Simulation summary

Mo in Im$\bar{3}$m, step along [010] on the (100) surface, unreconstructed, monatomic step, from vicinal (701), terrace width 10.9 Å; GGA-PBEsol (remark: the same calculation in r2SCAN+rVV10 missed its lab check; not converged with the slab's thickness or the k-mesh); step energy per repeat unit along the edge 43 meV; step energy per unit length 13.7 meV/Å